Computed values

compound & space group & method & remark & maximum local magnetic moment [μ_B] & saturation magnetisation μ_0M_s [T] & energy change from FM to the most stable non-FM ordering [meV per magnetic atom] \\
\hline
Ag$_2$CuGeO$_4$ & C2/m & r2SCAN+U & the magnetic order is undecided & 0.70 & 0.12 & 0.0 \\